{"compound": "Cr2XeF10", "space_group": "P-1", "method": "r2SCAN+U+rVV10", "magnetization M [Bohr magnetons per atom]": 0.15}